{"formula": "a-SiO2 (4.1 OH/nm²)", "case": "reaction O-[C3H9Si]* + Si2Cl6 → O-Si(SiCl3)Cl2* + [C3H9Si]Cl at a full inhibitor layer of (dimethylamino)trimethylsilane (bound by SiMe3(NMe2) + H* → SiC3H9* + C2H7N; 2.8 per nm²), 1.45 nm² supercell, gas pressure 10 Pa", "xc": "transition-state theory on optB88-vdW//r2SCAN+rVV10", "remark": "not checked against measurements; an unconfirmed saddle; one patch of a glass that a learned potential made; the slab has a lower form; with estimated vibrations", "kB T² d ln k/dT for the reaction from the adsorbed state at 400 °C [eV]": 2.05, "base-10 logarithm of the unimolecular rate constant from the adsorbed state in s⁻¹ at 400 °C": -3.9, "decadic logarithm of the reverse reaction rate constant, k in s⁻¹, at 400 °C": -0.4, "log10 of the reaction probability at 400 °C": -16.4}
{"formula": "a-Al2O3 (7.2 OH/nm²)", "case": "reaction O-H* + CoCp(CO)2 → O-Co(CO)2* + CpH (CoCp(CO)2 = dicarbonyl(cyclopentadienyl)cobalt), 1.11 nm² supercell, gas pressure 10 Pa", "xc": "transition-state theory on r2SCAN+rVV10", "remark": "this method missed its lab check on sticking probabilities; includes a surface proton's move; one patch of a glass that a learned potential made; the slab has a lower form", "kB T² d ln k/dT for the reaction from the adsorbed state at 250 °C [eV]": 1.39, "log10 of the prefactor of the reaction from the adsorbed state in s⁻¹ at 250 °C": 12.9, "base-10 logarithm of the unimolecular rate constant from the adsorbed state in s⁻¹ at 250 °C": -0.6}
{"formula": "amorphous Si3N4 film surface with NH2 and NH site densities of 4.3 and 4.3 nm⁻², respectively", "case": "reaction [C2H2N3]* + Ru(tmm)(CO)3 → [C2H2N3]Ru(tmm)(CO)2* + CO (Ru(tmm)(CO)3 = tricarbonyl(trimethylenemethane)ruthenium) at a full inhibitor layer of 1,2,4-triazole (bound by triazole + NH2* → C2H2N3* + NH3; 3.4 per nm²), less one molecule per cell,, 1.16 nm² supercell, gas pressure 10 Pa", "xc": "transition-state theory on ωB97M-V//r2SCAN+rVV10", "remark": "not checked against measurements; from a constrained structure, not a true saddle; its edge-sharing tetrahedra may be unusually reactive; one patch of a glass that a learned potential made; the slab has a lower form; with estimated vibrations", "kB T² d ln k/dT for the reaction from the adsorbed state at 250 °C [eV]": 1.05, "base-10 logarithm of the unimolecular rate constant from the adsorbed state in s⁻¹ at 250 °C": 3.4, "decadic logarithm of the reverse reaction rate constant, k in s⁻¹, at 250 °C": 9.4, "log10 of the reaction probability at 250 °C": -7.0}
{"formula": "bare W(110)", "case": "reaction Hf(NMe2)4 → C8H23HfN4* + H* (by C-H scission; Hf(NMe2)4 = tetrakis(dimethylamido)hafnium) at a full inhibitor layer of butanoic acid (bound by nPrCOOH → C4H7O* + O* + ½ H2; 4.0 per nm²), 1.48 nm² cell, gas at 10 Pa", "xc": "transition-state theory on rev-vdW-DF2//r2SCAN+rVV10", "remark": "not checked against measurements; an unconfirmed saddle; with estimated vibrations", "kB T² d ln k/dT for the reaction from the adsorbed state at 250 °C [eV]": 0.68, "base-10 logarithm of the unimolecular rate constant from the adsorbed state in s⁻¹ at 250 °C": 2.0, "log10 of the reaction probability at 250 °C": -10.7}